Computed values

When Sn on S's site in Ge4Se3S (P-1) (an ordered alloy) is calculated with r2SCAN+rVV10, the net atomic charge of Sn from Bader analysis, defect charge state +4 is 0.77 e, the net atomic charge of Sn from Bader analysis, defect charge state +2 is 0.59 e, the net atomic charge of Sn from Bader analysis, defect charge state 0 is 0.24 e, the net atomic charge of Sn from Bader analysis, defect charge state -1 is 0.10 e and the net atomic charge of Sn from Bader analysis, defect charge state -2 is 0.03 e.